{"formula": "Ga2Cr4O9", "sg": "P-3c1", "xc": "r2SCAN+U shifted to the HSE06 gap", "lowest photon energy with direct absorption coefficient α_dir ≥ 1 μm⁻¹ [eV]": 4.35, "computed excess of the optical onset over the energy gap [eV]": 0.01, "lowest photon energy with direct absorption coefficient α_dir ≥ 10 μm⁻¹ [eV]": 4.79, "direct optical absorption coefficient α at λ = 589 nm [per μm]": 0.00, "ideal solar cell efficiency η (thickness L = 0.5 μm, direct absorption) [%]": 0.0}
{"formula": "CrMn2Co", "sg": "P4/mmm, no. 123", "xc": "r2SCAN", "average QTAIM atomic volume of Cr [Å3]": 12.6, "average QTAIM atomic volume of Mn [Å3]": 12.2, "average QTAIM atomic volume of Co [Å3]": 13.3}
{"formula": "C12H12N2O2S2", "sg": "P21/c", "xc": "HSE06", "computed VBM–CBM gap [eV]": 3.8}
{"formula": "LaCu2SiP", "sg": "I4mm, no. 107", "xc": "r2SCAN", "average QTAIM atomic volume of La [Å3]": 20.2, "average QTAIM atomic volume of Cu [Å3]": 13.5, "average QTAIM atomic volume of Si [Å3]": 15.8, "average QTAIM atomic volume of P [Å3]": 20.5}
{"formula": "KCuCrSe3", "sg": "P21/m", "xc": "r2SCAN", "3p-projected electron count per K site in the occupied bands": 6.0, "occupied K 3p band centre relative to E_F [eV]": -14.01, "3d-projected electron count per Cu site in the occupied bands": 9.6, "occupied Cu 3d band centre relative to E_F [eV]": -2.53, "3d-projected electron count per Cr site in the occupied bands": 4.7, "occupied Cr 3d band centre relative to E_F [eV]": -2.01}
{"formula": "Na2SrThS4", "sg": "P2/m, no. 10", "xc": "r2SCAN+rVV10 shifted to the HSE06 gap", "lowest photon energy with direct absorption coefficient α_dir ≥ 1 μm⁻¹ [eV]": 3.83, "computed excess of the optical onset over the energy gap [eV]": 0.62, "lowest photon energy with direct absorption coefficient α_dir ≥ 10 μm⁻¹ [eV]": 4.15, "direct optical absorption coefficient α at λ = 589 nm [per μm]": 0.00, "ideal solar cell efficiency η (thickness L = 0.5 μm, direct absorption) [%]": 0.9}
{"formula": "Cs2NaGdI6", "sg": "Fm-3m", "xc": "r2SCAN+rVV10", "avg. Bader charge (Cs) [e]": 0.87, "avg. Bader charge (Na) [e]": 0.86, "avg. Bader charge (Gd) [e]": 1.87, "avg. Bader charge (I) [e]": -0.74}
{"formula": "Ni3TeSe", "sg": "P2_1/m, no. 11", "xc": "r2SCAN", "volume scaling exponent of the magnetic moment": 3.85, "inverse volume compressibility [GPa]": 84.9}
{"formula": "Li2SrTa2O7", "sg": "I4/mmm, no. 139", "xc": "r2SCAN", "bulk-to-shear modulus ratio": 1.40, "longitudinal elastic wave velocity (v_l) [km s⁻¹]": 5.91, "shear-wave speed c_s [km s⁻¹]": 3.58, "average sound velocity [km s⁻¹]": 3.95, "Debye temperature [K]": 517, "minimum lattice contribution to the thermal conductivity [W/(m K)]": 1.4}
{"formula": "Rb2CuAuH6", "sg": "I4/mmm, no. 139", "xc": "r2SCAN", "1s-projected electron count per H site in the occupied bands": 1.4, "H 1s-band center vs. VBM (occupied states) [eV]": -3.80}
{"formula": "InHf3N2", "sg": "P6_3/mmc, no. 194", "xc": "r2SCAN", "reflectivity (450 nm) [%]": 51, "reflectivity (550 nm) [%]": 62, "reflectivity (633 nm) [%]": 62, "reflectivity (650 nm) [%]": 62}
{"formula": "CrCoIr2", "sg": "Cmcm, no. 63", "xc": "r2SCAN", "free-carrier plasma energy without interband screening [eV]": 4.76, "minimum unscreened plasma energy over polarizations [eV]": 4.46, "localized surface plasmon resonance quality factor −ε_1/ε_2 at 633 nm": 0.03, "solar energy absorption of an opaque layer [%]": 34, "daylight transmittance of a 10 nm film [%]": 9, "spectral width of the indefinite-permittivity range [eV]": 0.00}
{"formula": "Ca4Fe3CrO10", "sg": "P2_1/c, no. 14", "xc": "r2SCAN+U shifted to the HSE06 gap", "lowest photon energy with direct absorption coefficient α_dir ≥ 1 μm⁻¹ [eV]": 3.38, "computed excess of the optical onset over the energy gap [eV]": 0.34, "lowest photon energy with direct absorption coefficient α_dir ≥ 10 μm⁻¹ [eV]": 3.67, "direct optical absorption coefficient α at λ = 589 nm [per μm]": 0.00, "ideal solar cell efficiency η (thickness L = 0.5 μm, direct absorption) [%]": 1.8}
{"formula": "CuPaSn2S5", "sg": "Cmc2_1, no. 36", "xc": "r2SCAN+rVV10", "electron effective mass parallel to the layers [m_0]": 6.3, "electron effective mass for density of states calculations [m_0]": 13, "conduction band effective density of states N_c at room temperature [cm^-3]": 1.2e+21, "energy separation to the next conduction band [eV]": 0.00, "effective mass of a hole (m*_h) [m_0]": 0.69, "in-plane hole effective mass [m_0]": 0.59}
{"formula": "LaMg11Al", "sg": "C2/m, no. 12", "xc": "r2SCAN", "remark": "metallic, and in good metals electrons carry most of the heat", "bulk-to-shear modulus ratio": 1.28, "longitudinal elastic wave velocity (v_l) [km s⁻¹]": 6.10, "shear-wave speed c_s [km s⁻¹]": 3.77, "average sound velocity [km s⁻¹]": 4.16, "Debye temperature [K]": 433, "minimum lattice contribution to the thermal conductivity [W/(m K)]": 0.93}
{"formula": "Rh2IrAl8", "sg": "Cm, no. 8", "xc": "r2SCAN", "avg. Bader charge (Rh) [e]": -4.00, "avg. Bader charge (Ir) [e]": -4.67, "avg. Bader charge (Al) [e]": 1.59}
{"formula": "Sc3TaCo4", "sg": "P4/mmm, no. 123", "xc": "r2SCAN", "μ_Ta [μB]": -0.17}
{"formula": "Tl2Cu(SeO4)2·6H2O", "sg": "P21/c", "xc": "HSE06", "max. abs. magnetic moment per Cu atom (within atomic spheres) [μB]": 0.81}
{"formula": "La3Pt7Cu2", "sg": "R-3m, no. 166", "xc": "r2SCAN", "La 5d projected DOS at the Fermi level (states/eV per La atom)": 0.58, "La 4f projected DOS at the Fermi level (states/eV per La atom)": 0.077, "Pt 5d projected DOS at the Fermi level (states/eV per Pt atom)": 0.28, "Cu 3d projected DOS at the Fermi level (states/eV per Cu atom)": 0.12}
{"formula": "La2IrGe3", "sg": "Pmm2", "case": "193Ir Mössbauer spectrum", "xc": "r2SCAN", "isomer shift at Ir nuclei with respect to a metallic Ir absorber [mm/s]": 0.54}
{"formula": "CaYCuSeS2", "sg": "Cmcm, no. 63", "xc": "r2SCAN", "effective mass of holes in the a direction [m_0]": 0.62, "hole mass parallel to the c-axis [m_0]": 1.0, "m_h* (∥ b) [m_0]": 11}
{"formula": "ScAg6Zn8", "sg": "R-3", "xc": "r2SCAN", "L* value": 88, "CIE 1976 a* coordinate": 1, "b* coordinate in CIELAB colour space": 1, "C*_ab": 1}
{"formula": "Zr3Pd2In", "sg": "P4/mmm, no. 123", "xc": "r2SCAN", "first-neighbor distance r(Zr–Pd) [Å]": 2.82, "first-neighbor distance r(Zr–In) [Å]": 3.14}
{"formula": "Heusler Rh2HfAl", "xc": "r2SCAN", "avg. Bader charge (Rh) [e]": -1.66, "avg. Bader charge (Hf) [e]": 1.74, "avg. Bader charge (Al) [e]": 1.58}